Computed values

BaCuMnTe3 [Cmcm] by r2SCAN+rVV10 => mean atoms-in-molecules (AIM) charge on Ba 1.37 e, mean atoms-in-molecules (AIM) charge on Cu 0.18 e, mean atoms-in-molecules (AIM) charge on Mn 1.01 e, mean atoms-in-molecules (AIM) charge on Te -0.85 e
Ba2Y(CO3)2F3 [Pbcn] by HSE06 => theoretical Eg 7.36 eV
Rh6ZnAs4 [P-6m2] by r2SCAN => mean atoms-in-molecules (AIM) charge on Rh -0.15 e, mean atoms-in-molecules (AIM) charge on Zn 0.58 e, mean atoms-in-molecules (AIM) charge on As 0.08 e
Sr3Zn3Si2 [Cmcm] by r2SCAN => ε′(633 nm) 1.6, imaginary part of the dielectric function at 633 nm 17
PbCuMn2Cl8 [Cmmm] by r2SCAN+U+rVV10 => energy separation to the next valence band of the same spin 0.00 eV
CaAuBi [P63mc] by HSE06 => theoretical band gap with SOC 0.00 eV
TaMnPt6 [P4/mmm] by r2SCAN => normalized volume derivative of the magnetic moment, (V/M)(dM/dV) 0.19, bulk modulus 249 GPa
Ra3Tc2O7 [I4/mmm] by r2SCAN shifted to the HSE06 gap => ordinary-ray index of refraction at a wavelength of 589 nm 2.58, RI at 589 nm (along c) 2.48